{"formula": "a-Al2O3 with a surface OH coverage of 7.2 per nm²", "case": "reaction SiHCl3 → SiHCl2* + Cl*, in-plane cell area 1.11 nm²", "xc": "ωB97M-V//r2SCAN+rVV10", "remark": "r2SCAN+rVV10 missed its lab check on barriers; one patch of a glass that a learned potential made; other bonds change too; the slab has a lower form", "saddle-point energy relative to the isolated reactants [eV]": -0.98}